[rev-vdW-DF2] BaMg6Sn2 (P4/mmm): density of states N(E) averaged over approximately EF ± 0.4 eV = 0.305 states/eV per atom
[DFT-PBEsol] Ti8C3N2 (No. 12), neutral V_{Ti} (next to 2 C and 1 N), periodic cell with 26 atoms: density of states N(E) averaged over approximately EF ± 0.4 eV = 0.524 states/eV per atom
[DFT-r2SCAN] Mg5Rh4In (No. 123): average volume per atom = 16.1 Å³ per atom
[DFT-PBEsol] Li2MgCoF6 (No. 146): average volume per atom = 10.1 Å³ per atom
[TPSS] Mg2STe (I-42d): calculated direct band gap = 2.720 eV
[DFT (LDA)] Sr2SbBr (I41/amd), (101) surface, 11.6 Å film: ionization energy = 2.79 eV
[DFT-HSE06] Ba2NH (No. 164), As_{N}, site fraction 1/9 (remark: doubtful: it includes the strain energy of another functional's geometry): energy of substitution = -0.41 eV
[DFT-HSE06] wurtz-stannite AgCd2GaS4, Pt_{Ag}, site fraction 1/4: a = 8.214 Å, b = 6.853 Å, cell parameter along the c axis = 6.645 Å, average bond length at the dopant site (4 nearest neighbors) = 2.463 Å, relative variation of the volume per atom = -1.266 %
[DFT-HSE06] Hf3Rh2In3 (No. 157): density of states N(E) averaged over approximately EF ± 0.4 eV = 0.341 states/eV per atom
[DFT-HSE06] In3AlN3P (Cm): calculated direct band gap = 1.068 eV
[r2SCAN+D3(BJ)] Sn4SbAs2 (No. 121), (101) surface, 15.7-Å-thick slab: density of states N(E) averaged over approximately EF ± 0.2 eV = 0.360 states/eV per atom
[M08-SO] Ag3VSSe3 (No. 160): calculated largest eigenvalue gap in the neighborhood of the Fermi level = 4.201 eV, calculated HOMO-LUMO gap = 4.201 eV
[DFT-PBEsol] CrB-type TiB, (100) surface, 9.8-Å-thick slab: density of states N(E) averaged over approximately EF ± 0.2 eV = 0.543 states/eV per atom
[optPBE-vdW] V2AlC, (11-20)-oriented film, film thickness ~7 Å, plane indexed on the ordered lattice, Sn replacing the outermost Al atoms: vacuum work function = 4.10 eV
[BEEF-vdW] Rh8Cu (No. 139), (110) surface, 11.3-Å-thick slab: density of states N(E) averaged over approximately EF ± 0.2 eV = 1.732 states/eV per atom
[HSE06+D3(BJ)] ZrTaSeTe3 (No. 156), neutral V_{Te} (site 1 of 3), 24-atom supercell, elemental reference states (remark: doubtful: it includes the strain energy of another functional's geometry): E_form = 2.07 eV